[r2SCAN+rVV10] initially clean InP(110) after adsorption of 2.7 Br atoms per nm², 1.47 nm² supercell (remark: a rebuilt layer, which a real surface needn't reach; this method missed its lab check on level shifts): shift of the vacuum level from the unmodified surface (against the potential deep in the slab) = 0.89 eV